HSE06@PBE run on MgS (magnesium sulphide), slab cut parallel to the (001) plane, around 10 angstroms thick, outermost magnesium swapped out for calcium finished: ionization potential (IP) = 5.26 eV